First-principles data

[r²SCAN] MnCo2Ni5 (Fmm2): Mn-site V_zz = -0.92 ×10²¹ V/m², quadrupole asymmetry parameter for manganese = 0.05, magnitude of C_Q(Mn) = 7.35 MHz, highest-frequency Mn NQR line = 2.20 MHz, Co-site V_zz = -2.34 ×10²¹ V/m², quadrupole asymmetry parameter for cobalt = 0.10
[r2SCAN+rVV10] Li2PbPaCl8 (P-1): Li-site V_zz = 0.092 ×10²¹ V/m², quadrupole asymmetry parameter for lithium = 0.32, magnitude of C_Q(Li) = 0.089 MHz, highest-frequency Li NQR line = 0.045 MHz, Pb-site V_zz = -20.6 ×10²¹ V/m², quadrupole asymmetry parameter for lead = 0.83
[r²SCAN] SrAg2F8 (I422): Ag-site V_zz = -21.5 ×10²¹ V/m², quadrupole asymmetry parameter for silver = 0.09, Sr-site V_zz = -1.00 ×10²¹ V/m², quadrupole asymmetry parameter for strontium = 0.00, magnitude of C_Q(Sr) = 7.38 MHz, highest-frequency Sr NQR line = 1.23 MHz
[r2SCAN+rVV10] PdRhTe4 (P2/m): Pd-site V_zz = 2.91 ×10²¹ V/m², quadrupole asymmetry parameter for palladium = 0.65, magnitude of C_Q(Pd) = 46.4 MHz, highest-frequency Pd NQR line = 13.0 MHz, Rh-site V_zz = 2.82 ×10²¹ V/m², quadrupole asymmetry parameter for rhodium = 0.11
[r2SCAN+U+rVV10] CuFe2I6Br2 (P-1): Br-site V_zz = 21.7 ×10²¹ V/m², quadrupole asymmetry parameter for bromine = 0.02, magnitude of C_Q(Br) = 162 MHz, highest-frequency Br NQR line = 80.9 MHz
[r²SCAN] Ti4C2AsS (P-6m2): S-site V_zz = 2.16 ×10²¹ V/m², quadrupole asymmetry parameter for sulfur = 0.00, magnitude of C_Q(S) = 3.62 MHz, highest-frequency S NQR line = 1.81 MHz
[r²SCAN] Y2GaSi3 (Imm2): Ga-site V_zz = 0.66 ×10²¹ V/m², quadrupole asymmetry parameter for gallium = 0.91, magnitude of C_Q(Ga) = 2.73 MHz, highest-frequency Ga NQR line = 1.54 MHz
[r²SCAN] FrBa2Nb3O10 (P4/mmm): Fr-site V_zz = 3.22 ×10²¹ V/m², quadrupole asymmetry parameter for francium = 0.00, Ba-site V_zz = 2.31 ×10²¹ V/m², quadrupole asymmetry parameter for barium = 0.00, magnitude of C_Q(Ba) = 13.2 MHz, highest-frequency Ba NQR line = 6.58 MHz
[r²SCAN] CaYNi8C2 (P6/mmm): Ca-site V_zz = 2.52 ×10²¹ V/m², quadrupole asymmetry parameter for calcium = 0.00, magnitude of C_Q(Ca) = 2.49 MHz, highest-frequency Ca NQR line = 0.533 MHz, Y-site V_zz = 8.20 ×10²¹ V/m², quadrupole asymmetry parameter for yttrium = 0.00
[r²SCAN] LiNO3 (R-3c): Li-site V_zz = -0.056 ×10²¹ V/m², quadrupole asymmetry parameter for lithium = 0.00, magnitude of C_Q(Li) = 0.055 MHz, highest-frequency Li NQR line = 0.027 MHz, N-site V_zz = -0.42 ×10²¹ V/m², quadrupole asymmetry parameter for nitrogen = 0.00
[r2SCAN+U] CeZr2F11 (Ibam): Zr-site V_zz = -6.20 ×10²¹ V/m², quadrupole asymmetry parameter for zirconium = 0.30, magnitude of C_Q(Zr) = 26.4 MHz, highest-frequency Zr NQR line = 7.78 MHz
[r2SCAN+rVV10] C30H28Cu2N6O12 (P-1): Cu-site V_zz = -12.6 ×10²¹ V/m², quadrupole asymmetry parameter for copper = 0.69, magnitude of C_Q(Cu) = 67.1 MHz, highest-frequency Cu NQR line = 36.1 MHz
[r²SCAN] Sc2NiS (Cmcm): Ni-site V_zz = 4.25 ×10²¹ V/m², quadrupole asymmetry parameter for nickel = 0.68, magnitude of C_Q(Ni) = 16.7 MHz, highest-frequency Ni NQR line = 8.96 MHz, S-site V_zz = 0.81 ×10²¹ V/m², quadrupole asymmetry parameter for sulfur = 0.73
[r2SCAN+rVV10] Tl3Fe2Se4 (C2/m): Fe-site V_zz = 5.00 ×10²¹ V/m², quadrupole asymmetry parameter for iron = 0.67
[r²SCAN] NbWMn4 (F-43m): Nb-site V_zz = -1.15 ×10²¹ V/m², quadrupole asymmetry parameter for niobium = 0.29, magnitude of C_Q(Nb) = 8.90 MHz, highest-frequency Nb NQR line = 1.47 MHz, W-site V_zz = 5.04 ×10²¹ V/m², quadrupole asymmetry parameter for tungsten = 0.33
[r2SCAN+rVV10] Na2TeBr6 (R-3): Na-site V_zz = 0.16 ×10²¹ V/m², quadrupole asymmetry parameter for sodium = 0.00, magnitude of C_Q(Na) = 0.403 MHz, highest-frequency Na NQR line = 0.202 MHz, Te-site V_zz = 0.193 ×10²¹ V/m², quadrupole asymmetry parameter for tellurium = 0.00
[r²SCAN] SrZn5 (Pnma): Sr-site V_zz = 3.56 ×10²¹ V/m², quadrupole asymmetry parameter for strontium = 0.20, magnitude of C_Q(Sr) = 26.2 MHz, highest-frequency Sr NQR line = 4.36 MHz
[r²SCAN] Pt2Cu5Al (Pbam): Al-site V_zz = 2.65 ×10²¹ V/m², quadrupole asymmetry parameter for aluminum = 0.09, magnitude of C_Q(Al) = 9.40 MHz, highest-frequency Al NQR line = 2.81 MHz
[r²SCAN] Y3Rh2Sn3 (P-62m): Y-site V_zz = 6.39 ×10²¹ V/m², quadrupole asymmetry parameter for yttrium = 0.16, Rh-site V_zz = 13.5 ×10²¹ V/m², quadrupole asymmetry parameter for rhodium = 0.00, Sn-site V_zz = -15.6 ×10²¹ V/m², quadrupole asymmetry parameter for tin = 0.08
[r2SCAN+rVV10] K2Sn2S5 (C2/c): K-site V_zz = -1.35 ×10²¹ V/m², quadrupole asymmetry parameter for potassium = 0.70, magnitude of C_Q(K) = 1.97 MHz, highest-frequency K NQR line = 1.06 MHz, Sn-site V_zz = -5.72 ×10²¹ V/m², quadrupole asymmetry parameter for tin = 0.46
[r²SCAN] FeOs2Be3 (P6_3/mmc): Fe-site V_zz = -1.34 ×10²¹ V/m², quadrupole asymmetry parameter for iron = 0.00, Be-site V_zz = 0.19 ×10²¹ V/m², quadrupole asymmetry parameter for beryllium = 0.25, magnitude of C_Q(Be) = 0.247 MHz, highest-frequency Be NQR line = 0.125 MHz
[r²SCAN] LiCu6Al (P-6m2): Li-site V_zz = -0.04 ×10²¹ V/m², quadrupole asymmetry parameter for lithium = 0.00, magnitude of C_Q(Li) = 0.041 MHz, highest-frequency Li NQR line = 0.020 MHz, Al-site V_zz = 0.21 ×10²¹ V/m², quadrupole asymmetry parameter for aluminum = 0.00
[r²SCAN] ZnScRhO4 (Imma): Zn-site V_zz = -2.59 ×10²¹ V/m², quadrupole asymmetry parameter for zinc = 0.84, magnitude of C_Q(Zn) = 7.65 MHz, highest-frequency Zn NQR line = 2.08 MHz, Sc-site V_zz = 1.35 ×10²¹ V/m², quadrupole asymmetry parameter for scandium = 0.88
[r²SCAN] Zr6RhCu5 (Cmmm): Rh-site V_zz = -0.80 ×10²¹ V/m², quadrupole asymmetry parameter for rhodium = 0.86
[r2SCAN+rVV10] BaCaMnTe3 (Cmcm): Ba-site V_zz = -3.58 ×10²¹ V/m², quadrupole asymmetry parameter for barium = 0.12, magnitude of C_Q(Ba) = 20.5 MHz, highest-frequency Ba NQR line = 10.3 MHz, Ca-site V_zz = 0.163 ×10²¹ V/m², quadrupole asymmetry parameter for calcium = 0.50
[r²SCAN] stillwellite-type PrGeBO5 (P3_1): Ge-site V_zz = -10.9 ×10²¹ V/m², quadrupole asymmetry parameter for germanium = 0.86, magnitude of C_Q(Ge) = 51.5 MHz, highest-frequency Ge NQR line = 8.03 MHz, B-site V_zz = 0.52 ×10²¹ V/m², quadrupole asymmetry parameter for boron = 0.83
[r²SCAN] K2TlYO4 (P2/m): Tl-site V_zz = 10.9 ×10²¹ V/m², quadrupole asymmetry parameter for thallium = 0.40, Y-site V_zz = 6.69 ×10²¹ V/m², quadrupole asymmetry parameter for yttrium = 0.71
[r²SCAN] MgTa2Pd9 (P4/mmm): Mg-site V_zz = 0.18 ×10²¹ V/m², quadrupole asymmetry parameter for magnesium = 0.00, magnitude of C_Q(Mg) = 0.881 MHz, highest-frequency Mg NQR line = 0.264 MHz
[r²SCAN] Ti2Fe3Al (P6_3/mmc): Al-site V_zz = -2.19 ×10²¹ V/m², quadrupole asymmetry parameter for aluminum = 0.00, magnitude of C_Q(Al) = 7.77 MHz, highest-frequency Al NQR line = 2.33 MHz
[r²SCAN] Ir2HfSn (P6_3/mmc): Hf-site V_zz = -6.16 ×10²¹ V/m², quadrupole asymmetry parameter for hafnium = 0.00, magnitude of C_Q(Hf) = 502 MHz, highest-frequency Hf NQR line = 108 MHz, Sn-site V_zz = 16.1 ×10²¹ V/m², quadrupole asymmetry parameter for tin = 0.00
[r²SCAN] Y2NiPd3Ge4 (P-4m2): Y-site V_zz = 3.00 ×10²¹ V/m², quadrupole asymmetry parameter for yttrium = 0.03, Ni-site V_zz = -0.31 ×10²¹ V/m², quadrupole asymmetry parameter for nickel = 0.00, magnitude of C_Q(Ni) = 1.21 MHz, highest-frequency Ni NQR line = 0.605 MHz
[r²SCAN] Sc3Zn2In4 (C2/m): Zn-site V_zz = 3.56 ×10²¹ V/m², quadrupole asymmetry parameter for zinc = 0.01, magnitude of C_Q(Zn) = 10.5 MHz, highest-frequency Zn NQR line = 3.15 MHz